{"formula": "LiLa2CuO2Se2", "sg": "P-4m2", "xc": "ωB97X", "calculated smallest valence-to-conduction band gap at the same k-point [eV]": 7.933}
{"formula": "Ba2NF", "sg": "R-3m", "case": "under 6 GPa", "xc": "GW (G0W0@PBE)", "calculated smallest valence-to-conduction band gap at the same k-point [eV]": 1.585}